Simulation summary

YNiGa₂ in Cmcm, (010) face by RPBE (remark: on (010), next to Ga and Y) => barrier to splitting gaseous N2 in RPBE 1.15 eV, barrier to splitting adsorbed N2 in RPBE 1.45 eV, transition-state energy for splitting N2 in RPBE 1.15 eV